- Ag2HgSnSTe3 (space group Cc): N12 (remark: without LO-TO splitting) top zone-centre optical mode 288 1/cm
- Cu3CaSi2 (space group P6_3/mmc, No. 194): SevenNet-0 (machine-learned potential) (remark: without LO-TO splitting) top zone-centre optical mode 309 1/cm